Q: What does DFT-PBEsol give for Mo₅W₃ (C2/m)?
A: The cell parameter a is 10.42 Å, the lattice constant b is 8.870 Å, the unit-cell parameter c is 2.713 Å, the volumetric mass density is 13.86 g/cm^3, the mean nearest-neighbour (NN) spacing is 2.713 Å and the lattice angle β of the conventional cell is 99.92 degrees.